According to r2SCAN meta-GGA, Fe2CoBe in F-43m has a formation energy per atom of -0.03 eV per atom.
According to r2SCAN+U, LuV(BO3)2 in R-3 has a formation energy per atom of -3.02 eV per atom.
At the r2SCAN+rVV10 level, CaPb3Te4 in Pm-3m shows a formation energy per atom of -0.84 eV per atom.
Experiment gives GaS (P63/mmc) a formation enthalpy of -209.3 kJ/mol (298 K). According to r2SCAN+rVV10, rhombohedral gallium(II) sulfide in R-3m, no. 166 has a formation energy per atom of -0.77 eV per atom.
At the r2SCAN+U level, Mg4Ni6Ge2AsO16 in R-3m shows a formation energy per atom of -1.88 eV per atom.
According to r2SCANh, Ba3Ge4As6 in C2/m has a formation energy per atom of -0.66 eV per atom.
At the HSE06 hybrid DFT level, Be2PtS3 in P-4m2 shows a formation energy per atom of -0.98 eV per atom.
At the r2SCAN+U level, orthorhombic WNbKO6 in Ima2, no. 46 shows a formation energy per atom of -2.60 eV per atom.